Formula	Space group	Method	Remark	Energy of mixing ΔE_mix (reference states: Sn2TeS6 and Sn2TeSe6, both in space group P-31m) [meV atom⁻¹]
Sn2TeSe4S2	C2	MS0	doubtful: it includes the strain energy of another functional's geometry	3.607
Sn2TeSe5S	Cm	MS0	doubtful: it includes the strain energy of another functional's geometry	1.393